Computed values

At the PBEsol level, cubic RhCuAs (space group F4̄3m, #216) shows a lowest optical phonon at the zone centre (negative if imaginary) of 162.4 cm⁻¹.
According to GW (G₀W₀@HSE06), tetragonal GaBP₂ (space group P4̄m2, #115) (-1.6% [100] uniaxial strain) has a calculated band gap of 1.31 eV.
At the HSE06 level, orthorhombic Ti₃Pb (space group Cmcm, #63) shows a density of states within about 0.4 eV of the Fermi level of 0.737 states/eV per atom and a highest zone-centre vibration of the computed cell of 283.9 cm⁻¹.
At the rev-vdW-DF2 level, rhombohedral In₂Ga₃P₃As₂ (space group R3m, #160) shows a volume of 24.3 Å³ per atom.